Simulation summary

Q: What does r2SCAN+rVV10 give for a free-standing (111) slab of polar orthorhombic (Pca21) HfO2 with 5 cation layers (c as the polar axis, lateral cell dimensions optimized, areas of the unrelaxed slab, no adsorbates) (remark: not checked against measurements)?
A: The relative energy of the parent bulk polymorph, referenced to bulk monoclinic P21/c is 44.8 meV per cation and the vacuum level difference between the polar faces (positive minus negative) is -2.40 eV.

Q: What does one-shot HSE06 on r2SCAN+rVV10 orbitals and geometries give for a free-standing (001) slab of polar orthorhombic (Pca21) ZrO2 with 6 cation layers (bulk P ∥ c, 1×2 cell, 3 × [OH⁻(ads) on the +P face, H⁺(ads) on the −P face] per 53 Å² cell) (remark: not checked against measurements)?
A: The relative energy of the parent bulk polymorph, referenced to bulk monoclinic P21/c is 62.4 meV per cation.

Q: What does r2SCAN+rVV10 give for a slab model of the tetragonal Hf0.5Zr0.5O2 (110) surface (P42/nmc, free-standing, 4 cation layers) (indices based on a 3.6 × 3.6 × 5.2 Å unit cell, Hf and Zr ordered on alternate planes, no adsorbates, symmetry fixed) (remark: not checked against measurements)?
A: The relative energy of the parent bulk polymorph, referenced to bulk monoclinic P21/c is 94.9 meV per cation.